We ran HSE on Nb2MoAl (space group P4_2/mmc) (remark: doubtful: it includes the strain energy of another functional's geometry) and found that its ΔEf is -0.2 eV/atom.
When LiIn2AsS2 (space group I-4m2) is calculated with HSE, the calculated E_gap is 1.6 eV.
When WC2 (space group R-3m) is calculated with HSE03, the elastic stiffness coefficient c13 is 271.0 GPa, the elastic stiffness coefficient c33 is 652.5 GPa, the elastic stiffness coefficient c44 is 91.60 GPa, the Poisson's ratio (Voigt–Reuss–Hill average) is 0.316, the speed of sound (longitudinal, polycrystalline) is 6.866 km/s and the transverse elastic wave velocity in the polycrystal is 3.563 km/s.
We ran HSE on BaCa2Ag3O6 (space group C2/m) and found that its calculated E_gap is 0.0 eV.
We ran rVV10 on Hf4NbWSe6Te6 (space group P1) and found that its ΔEf is -0.7 eV/atom.
When Co4Ga3Al (space group R-3m) (under 1.5 GPa pressure) is calculated with GGA-PBEsol, the DOS within ~0.2 eV of EF is 0.638 states/eV per atom.
We ran GGA-PBEsol on Pb4ZnSeTe4 (space group I4/mmm) and found that its lowest optical phonon frequency at Γ (imaginary shown as negative) is -115.6 cm-1, its strong-absorption edge at α = 10 × 10⁴ cm⁻¹ is 1.133 eV, its spectral reflectance at 589 nm is 66.62 %, its optical constant n at 589 nm is 4.814, its k (589 nm) is 4.888 and its optical constant n at 193 nm is 1.322.
When BaGeO3 (space group R-3m) (on the lattice of BaSiO3) is calculated with DSH, the calculated lowest direct band-gap energy E_dir is 6.499 eV.
When ZnSc3AsTe4 (space group P1) is calculated with AK13, the calculated E_gap is 2.1 eV.
When AgLiCdSiS4 (space group I-4) is calculated with r²SCAN0, the calculated lowest direct band-gap energy E_dir is 4.123 eV.
When Ir2CoNiSi2 (space group P3m1) is calculated with rev-vdW-DF2, the DOS within ~0.4 eV of EF is 0.563 states/eV per atom.
We ran vdW-DF-cx on 1T-VS2 (under 3 GPa pressure) and found that its DOS within ~0.2 eV of EF is 0.703 states/eV per atom and its mean Fermi speed is 3.306 10⁵ m/s.